Calculated properties

HSE06 gives ordered Hf₀.₅Zr₀.₅B₂ (space group Pmmm) (1 + 1 superlattice) a density of states within about 0.4 eV of the Fermi energy of 0.084 states/eV per atom.

OFR2 predicts that W₂V₄C₅Si (space group P3m1) has a density of states within about 0.4 eV of the Fermi energy of 0.640 states/eV per atom.

PBEsol predicts that Mg₃Pt₆CoNi₂ (space group C2/m) has a density of states within about 0.4 eV of the Fermi energy of 0.840 states/eV per atom, a spin polarization near the Fermi level of -32.00 %, a Hill-averaged shear modulus GH of 81.88 GPa, a modulus of elasticity (Hill average) of 214.3 GPa, a frequency of the highest optical mode at Γ in the computed cell of 369.2 cm⁻¹ and a largest single-site spin moment (m_max) of 1.865 Bohr magnetons.

HISS+SOC predicts that Ca₂Cd₂SiGe (space group Imma) (remark: doubtful) has a density of states within about 0.4 eV of the Fermi energy of 0.114 states/eV per atom.

HSE06 predicts that Li₂CuNi₅ (space group I4/mmm) has a density of states within about 0.4 eV of the Fermi energy of 0.177 states/eV per atom, a spin polarization near the Fermi level of 29.49 % and a largest single-site spin moment (m_max) of 0.918 Bohr magnetons.

LAK gives CuGeSb (space group P2₁3) a density of states within about 0.4 eV of the Fermi energy of 0.440 states/eV per atom.

r2SCAN gives Ti₂Ge (space group I4/mcm) a density of states within about 0.4 eV of the Fermi energy of 0.567 states/eV per atom and a frequency of the highest optical mode at Γ in the computed cell of 343.6 cm⁻¹.

HSE12s predicts that Y₃AsSe₂ (space group C2/m) has a density of states within about 0.4 eV of the Fermi energy of 0.362 states/eV per atom.